Crystal & Symmetry & System & Functional & Lattice thermal conductivity within one 100 nm grain (a) [W/(m K)] & Lattice thermal conductivity within one 100 nm grain (b) [W/(m K)] & Lattice thermal conductivity within one 100 nm grain (c) [W/(m K)] \\
\hline
alpha-FeP4 & P21/c & at 600 K & r²SCAN & 11 & 9.0 & 11 \\
VAlLa3Se7 & P6_3, No. 173 & at 300 kelvin & r²SCAN+rVV10 & 0.85 & 0.85 & 1.4 \\
Sr4N2S & Cmcm, No. 63 & at 300 kelvin & r²SCAN & 2.4 & 1.3 & 1.6 \\
BaB2Se4 & Cc, No. 9 & at 300 kelvin & r²SCAN+rVV10 & 0.63 & 0.49 & 1.2 \\
Ga4InCuTe8 & P-42m, No. 111 & at 300 kelvin & r²SCAN+rVV10 & 3.0 & 3.0 & 1.7 \\
NbP2S6 & P1, No. 1 & at 300 kelvin & r²SCAN+rVV10 & 3.3 & 3.4 & 1.4 \\
KGe3As3 & Pnma, No. 62 & at 300 kelvin & r²SCAN+rVV10 & 0.91 & 4.2 & 0.33 \\
VTiO4 & Pmn2_1, No. 31 & at 300 kelvin & r²SCAN+U & 9.9 & 9.5 & 4.3 \\
SnRbSe2S & P-1, No. 2 & at 300 kelvin & r²SCAN+rVV10 & 0.88 & 0.36 & 0.61 \\
Ga2SrP2 & P6_3/mmc, No. 194 & at 300 kelvin & r²SCAN & 7.1 & 7.1 & 4.4 \\
RuBaTeO6 & P312, No. 149 & at 300 kelvin & r²SCAN & 4.9 & 4.9 & 2.2 \\
TiFe4Si3 & P4/mmm & at 600 K & r²SCAN & 17 & 17 & 16 \\
Cu2K3O4 & Cmcm, No. 63 & at 600 kelvin & r²SCAN & 1.2 & 0.78 & 2.0 \\
BaCu(PO4)F & P212121 & at 300 K & r²SCAN & 1.2 & 1.6 & 1.4 \\
LaPN2 & C2/c & at 300 K & r²SCAN & 3.7 & 3.1 & 3.9 \\
La2Te2S & Cmc21 & at 600 K & r²SCAN+rVV10 & 0.95 & 0.58 & 0.75 \\